compound; symmetry; system; functional; remark; enthalpy of formation [eV/atom]
RuAl5Cu2; P-6m2; -; r²SCAN; doubtful: it includes the strain energy of another functional's geometry; 0.10
ordered Mg₀.₅Cd₀.₅Se; P4/mmm, #123; -; PBEsol; -; -0.85
Cr2TiZr2N5; R3m; -; r²SCAN; -; -1.46
AlGaWO6; P-31c; -; vdW-DF-cx; doubtful: it includes the strain energy of another functional's geometry; -2.43
Ag₃AuS₆; P1, #1; -; TM; doubtful: it includes the strain energy of another functional's geometry; 0.18
Gd₆CoTe₂; P-62m, #189; -; MACE-MPA-0 (machine-learned potential); -; -0.68
Cs₂TlI₃; Immm, #71; -; r²SCAN; -; -1.54
ScPtCuIn; F-43m, #216; -; r²SCAN; -; -0.72
Nb₂MoIr; P4/mmm, #123; -; PET-MAD-S 1.6 (machine-learned potential); -; -0.35
NbWTe₄; -; ultrathin sheet; LDA; doubtful: it includes the strain energy of another functional's geometry; -0.18
chalcopyrite-type ZnSnSb₂; -; -; r2SCAN+SOC; -; -0.11
NbTiMoTe6; P3m1; -; rVV10; -; -0.36
ordered Sc₀.₆Ga₀.₄N; I-4m2, #119; -; r²SCAN; -; -1.34
BiGaWO₆; P312, #149; -; MS2; doubtful: it includes the strain energy of another functional's geometry; -1.78
CaPbSn2O6; P4/mmm; -; PBEsol; -; -1.80
MnCo2; Fd-3m; -; r²SCAN; -; -0.12
SrRu₂Ge₂; I4/mmm, #139; -; MS2; -; -0.48
Mn6CoAl; P4/mmm; -; SevenNet-l3i5 (machine-learned potential); -; -0.07
Pd2SSe; P-4m2; -; RPA@r2SCAN; -; -0.39
YGaO₃; Imma, #74; -; LAK; doubtful: it includes the strain energy of another functional's geometry; -3.01
PtFePdNi; P2/m, #10; -; PBEsol; -; -0.05
InSbSe₄; P-1, #2; -; r2SCAN+D3(BJ); doubtful: it includes the strain energy of another functional's geometry; -0.30
TaTi₂; Fd-3m, #227; -; r²SCAN; -; 0.19
W₃Co₃Al₂; R32, #155; -; HSE06; -; 0.33
Hf₄ZrRh; P4/mmm, #123; -; r²SCAN; -; -0.30
Mn₂Rh₃Ge; P6₃/mmc, #194; -; PBEsol; not the ground state; -0.05
Ni₄V₂Ge₅; Ibam, #72; -; PBEsol; -; -0.24
Mo₂CoGe; F-43m, #216; -; PBEsol; -; 0.09
Hf₆MoCo₅; Immm, #71; -; SevenNet-0 (machine-learned potential); -; -0.38
Ge₂CdS₂Te; P-3m1, #164; -; r²SCAN; -; -0.24
LuGaO3; Imma; -; r²SCAN; -; -2.93
Mg₃HfRh₈; P3m1, #156; -; MS-B86bl; doubtful: it includes the strain energy of another functional's geometry; -0.41